Calculated properties

crystal  space group  method  E$_f$ [eV atom⁻¹]
Cr$_2$MnB$_3$  Cmcm  DFT-PBE  -0.5
KNaMnS$_6$  R3  DFT-r2SCAN  -0.7